Computed values

formula  space group  system  method  remark  work function [eV]
tetragonal Rh$_4$PtAl$_5$  P4/mmm  (110) surface, 4.2 Å film  WC  -  4.8
Nb6CN2  -  (10-10) film, about 9 Å thick (on the ordered crystal's own axes), with Ti for the outermost Nb  PBEsol  -  3.1
Ti4TaRu3Cu2  R3m  (11-20) surface, 8.7 Å film  HSE06  -  4.4
rhombohedral Mn$_3$Fe$_2$Co$_2$  R-3m  (11-20) surface, 3.6 Å film  HISS  doubtful  3.6